Computed values

* SrCa2Pt9 (space group R-3m): r2SCAN meta-GGA Fermi-level DOS including spin-orbit effects 0.52 per eV per atom